Calculations on Fe₇Ca₂O₁₁ [C2/m, monoclinic] with r2SCAN+U+rVV10 yield a B0 of 175 GPa.
With r2SCAN meta-GGA, we obtain for Y2ZrO5 [P21/c] a B0 of 146 GPa.
With r2SCAN meta-GGA, we obtain for MgGa2SiAs4 [I-42m] a B0 of 69 GPa.
Calculations on MnV2O5 [Cmcm] with r2SCAN+rVV10 yield a B0 of 111 GPa.
Calculations on Mg₃LaSb₃ [R3̄, rhombohedral] with r2SCAN+rVV10 yield a B0 of 43 GPa.
Calculations on ZnSc₂S [Cmcm, orthorhombic] with r2SCAN+rVV10 yield a B0 of 94 GPa.
With r2SCAN+rVV10, we obtain for ZrMn₂S₆ [P3̄m1, trigonal] a B0 of 38 GPa.
With r2SCAN meta-GGA, we obtain for CuY₃Ge₃ [Imm2, orthorhombic] a B0 of 87 GPa.